Crystal, Space group, Case, Theory, Remark, Result
diamond-cubic Ge, "Fd-3m, #227", Rh_{Ge} center, r2SCAN with HSE06 band edges, a charge may not be stable; a further charge may be stable; this method missed its lab check, highest stable charge state 1 e
zinc-blende GaAs, "F-43m, #216", Ge_{Ga} center, DD-RSH-CAM, this method missed its lab check, highest stable charge state 1 e; lower limit of the stable charge states 0.00 e
rhombohedral BaTiO3, "R3m, #160", Cu_{i} center, HSE, a further charge may be stable; a lower state may be missing; this method missed its lab check, highest stable charge state 3 e; lower limit of the stable charge states 0.00 e
GaAl7N8, "Cm, #8", "Zn_{i} center, alloy with an ordered atomic arrangement", DD-RSH-CAM, a lower state may be missing; this method missed its lab check, highest stable charge state 2 e
zinc-blende GeSi, -, Al_{Ge} center, DD-RSH-CAM, this method missed its lab check, highest stable charge state 0.00 e; lower limit of the stable charge states -1 e
beta-Ga2O3, -, Li_{i} center, r2SCAN with HSE06 band edges, a lower state may be missing, highest stable charge state 1 e; lower limit of the stable charge states 0.00 e
ZrO2, "Pca21, #29", Al_{Zr} center, HSE, not checked against measurements, highest stable charge state 1 e; lower limit of the stable charge states -1 e
As2Se3, "C2/m, #12", O_{i} center, DD-RSH-CAM, a further charge may be stable; a lower state may be missing; this method missed its lab check, highest stable charge state 0.00 e; lower limit of the stable charge states -2 e
2H-MoSe2, -, P_{Se} center, HSE, not checked against measurements, highest stable charge state 0.00 e; lower limit of the stable charge states -1 e
wurtzite BeO, -, Mo_{i} center, r2SCAN with HSE06 band edges, a lower state may be missing; the carriers may be the host's own; a charge may not be stable; the guest may have taken a host atom's site; a further charge may be stable, highest stable charge state 5 e
beta-Si3N4, "P63/m, #176", Zr_{Si} center, HSE, a further charge may be stable, highest stable charge state 0.00 e
2H-WSe2, -, Li_{W} center, DD-RSH-CAM, a lower state may be missing, highest stable charge state 0.00 e